HSE06 predicts that LaGa2 (space group P6/mmm, no. 191) (uniaxial strain ∥ [1-100]: +2%, transverse dimensions constant) has a lowest ω_opt(Γ) (< 0 if imaginary) of 59.62 cm-1. SevenNet-l3i5 (machine-learned potential) gives ordered TiCo2Sn0.75Si0.25 (space group R-3m, no. 166) a lowest ω_opt(Γ) (< 0 if imaginary) of 40.37 cm-1. PET-MAD-S 1.6 (machine-learned potential) gives Ti4Te5S (space group C2/m) a lowest ω_opt(Γ) (< 0 if imaginary) of 52.99 cm-1. PBEsol predicts that MnCr2Co5 (space group Cmmm, no. 65) has a lowest ω_opt(Γ) (< 0 if imaginary) of 137.6 cm-1. PET-MAD-S 1.6 (machine-learned potential) predicts that wolframite-type MgMoO4 has a lowest ω_opt(Γ) (< 0 if imaginary) of 100.8 cm-1. r2SCAN gives CeIrAl4Ga2 (space group P4/mmm) a lowest ω_opt(Γ) (< 0 if imaginary) of 74.22 cm-1. r2SCAN gives UIrGa5 (space group P4/mmm, no. 123) a lowest ω_opt(Γ) (< 0 if imaginary) of 100.8 cm-1. PBEsol predicts that double perovskite Ba2YNbO6 (biaxial ε_∥ = +1.6%, (001) plane) has a lowest ω_opt(Γ) (< 0 if imaginary) of -100.6 cm-1. HSE06+D3(BJ) gives C9H8INO2S (space group P-1) a lowest ω_opt(Γ) (< 0 if imaginary) of 35.35 cm-1. SevenNet-l3i5 (machine-learned potential) gives Ni2Ag3 (space group I4/mmm, no. 139) a lowest ω_opt(Γ) (< 0 if imaginary) of 66.55 cm-1. MACE-MPA-0 (machine-learned potential) predicts that TiZnCd2In3 (space group C2/m) has a lowest ω_opt(Γ) (< 0 if imaginary) of 11.41 cm-1. PBEsol predicts that Ga4Bi3Sb (space group I4mm, no. 107) has a lowest ω_opt(Γ) (< 0 if imaginary) of 45.06 cm-1.